HgZnTe2 [I-42d]; HSE06 hybrid DFT; cell volume per atom: 31.9 Å³/atom
monocalcium aluminate (CaAl2O4) [#227]; r2SCAN meta-GGA; shear modulus: 51 GPa; Young's modulus: 139 GPa
sodium nickel germanide (Na2Ni3Ge5) [#72], (021) surface, without spin polarization; r2SCAN+rVV10; work function φ: 3.98 eV
calcium copper oxide (CaCu3O4) [#223]; r2SCAN+U, with faces that a learned potential relaxed and DFT didn't; formation energy of a 5 nm nanoparticle from MLIP-relaxed slabs (no DFT relaxation): -1.330 eV/atom
La3Cu4Sn4 intermetallic [#71], (011) surface; r2SCAN meta-GGA; E_surf: 0.89 J m⁻²
Y2SeS2 [C2/c]; r2SCAN+rVV10; shear modulus: 26 GPa; Young's modulus: 70 GPa
ordered In0.25Ga0.5Al0.25Te [#156]; HSE06 hybrid DFT; calculated smallest direct band-gap energy Eg,dir: 1.49 eV; calculated electronic band gap Eg with SOC included: 0.98 eV
sodium tantalum tungsten selenide (Na5TaWSe8) [#5]; r2SCAN+rVV10; mass density: 4.45 g cm⁻³; atomisation energy per atom: 3.89 eV/atom
Li2CuAl intermetallic [#47], (001) surface; DFT (PBEsol); work function φ: 2.95 eV
La2Te2S [Cmc21]; r2SCANh; formation energy from the elements: -2.15 eV/atom
ordered Ga0.5Al0.5GeTe0.25Se0.75 [#10]; HSE06 hybrid DFT; calculated band gap: 1.30 eV
rubidium platinum antimonide (RbPtSb) [#198]; r2SCAN meta-GGA; calculated band gap: 0.00 eV
Be8BCl3F16 [#3]; r2SCAN meta-GGA; formation energy from the elements: -3.14 eV/atom
lead bismuth telluride (Pb3BiTe4) [#221]; r2SCAN+rVV10; cell volume per atom: 34.2 Å³/atom
GeV2F12 [#4]; r2SCAN+U+rVV10; interlayer sliding barrier: 1.40 meV/Å²; interlayer sliding barrier (at the harder gap if there are two): 1.40 meV/Å²
thorium copper arsenide (ThCu2As2) [#62]; r2SCAN+rVV10; mass density: 9.12 g cm⁻³; E_hull (compound itself excluded from the hull): -14 meV/atom; atomisation energy per atom: 4.91 eV/atom; Fermi-level density of states: 0.09 per eV per atom